Simulation summary

Q: What does r²SCAN+rVV10 give for La–Ge co-doped polar o-phase Hf0.5Zr0.5O2 (Pca2_1) with La on 6.25% and Ge on 3.12% of cation sites, compensated by vacancies on 1.56% of O sites (zero stress, single Zr15Hf14La2GeO63 SQS, single domain, axis 1 ∥ long axis, axis 3 ∥ P (fluorite reference)) (remark: not checked against measurements)?
A: The elastic stiffness constant C44 is 79 GPa, the elastic stiffness constant C55 is 73 GPa and the elastic stiffness constant C66 is 106 GPa.

Task: estimate the r²SCAN on HSE06 geometries result for the Ge_{i} defect in Ge (germanium) (at the measured lattice, charge +1, spin 1/2, about Cs symmetry, nucleus: Ge with 4 Ge at 2.41 to 2.45 Å, 2.41 Å from the atom with the most spin) (remark: this charge is never the stable one; the isotropic part lacks core polarization).
Answer: isotropic ⁷³Ge hyperfine constant -18.3 MHz and uniaxial part (A∥ − A_iso)/2 of the Ge-73 hyperfine tensor -2.69 MHz

Q: What does PBE0-D3(BJ)//ωB97X-D3(BJ) give for the gas-phase reaction CH3CH2SH + Si(OH)3(Si(OH)3) → SiH(OH)3 + Si(OH)3(SCH2CH3) (second reactant: a molecular model of an oxygen vacancy, which is an Si-Si bond; surface modeled: silica) (remark: not checked against measurements)?
A: The Δ‡H at 298 K (singlet PES, referenced to separated reactants) is 154.4 kJ/mol.

Task: estimate the rev-vdW-DF2 result for the reaction CH2C(O)CHC(C)O* → CH2C(CH)O* + CCO* on Ru(0001) (remark: this method missed its lab check).
Answer: transition-state energy relative to the adsorbed reactant 0.92 eV

Q: What does optB88-vdW//rev-vdW-DF2 give for a SiH2F surface species on C54-TiSi2(131) with Si and Ti in the outermost layer (axis lengths a < b < c) (remark: the same calculation in rev-vdW-DF2 missed its lab check)?
A: The formation energy w.r.t. HF(g) + SiH4(g) + H2(g) is -2.62 eV.

Q: What does transition-state theory on optB88-vdW//r²SCAN+rVV10 give for HfCl4 adsorbed on a full inhibitor layer of butanethiol (bound by BuSH + OH* → C4H9S* + H2O; 5.7 per nm²), less one molecule per cell, on wurtzite CoO(0001) with 5.7 bridging OH per nm² (a model of cobalt's native oxide) (1.40 nm² cell, gas at 10 Pa) (remark: not checked against measurements; this method nearly closes the oxide's gap; with estimated vibrations)?
A: The common logarithm of the fraction of sites occupied by the intact molecule at equilibrium at 250 °C, disregarding reactions is -5.1.

Task: estimate the r²SCAN on HSE06 geometries result for N_{i}–As_{Si} in Si (silicon) (charge +1, spin 1/2, about C1 symmetry, nucleus: As with 4 Si at 2.40 to 2.42 Å, part of the defect, 4.57 Å from the atom with the most spin) (remark: this charge is never the stable one).
Answer: ⁷⁵As nuclear quadrupole coupling constant -17.3 MHz and site spin magnetisation (Voronoi-cell integration) 0.008 electrons

Task: estimate the r²SCAN+rVV10 result for C2H2 adsorbed on amorphous HfO2 with 6.7 OH per nm² (coverage 0.84 per nm², intact) (remark: one small patch, and a learned potential made the glass).
Answer: shortest bond length between an C atom of the adsorbate and an Hf atom of the surface 3.09 Å, largest C-H bond length change upon adsorption 0.009 Å and largest Δr(C–C) upon adsorption 0.005 Å